Simulation summary

According to DFT-HSE06, InAlP2 (#31) has a p-type Fermi surface complexity factor calculated with the HSE06 hybrid functional of 4.2, a minimum effective mass of holes over all directions at the HSE06 level of 0.19 m0, a HSE06-calculated hole mass m_h along the highest-mass direction of 19.45 m0, a minimum vertical separation between the two highest valence bands near the VBM (HSE06) of 0.10 eV, an assured N_v*K* for holes (HSE06) of 4.2 and an assured DOS mass m_d* for holes from HSE06 of 1.17 m0.
According to DFT-HSE06, chalcopyrite MgGeP2 has a p-type Fermi surface complexity factor calculated with the HSE06 hybrid functional of 0.9, a minimum effective mass of holes over all directions at the HSE06 level of 0.31 m0, a HSE06-calculated hole mass m_h along the highest-mass direction of 0.57 m0, a minimum vertical separation between the two highest valence bands near the VBM (HSE06) of 0.18 eV, an assured N_v*K* for holes (HSE06) of 0.9 and an assured DOS mass m_d* for holes from HSE06 of 0.42 m0.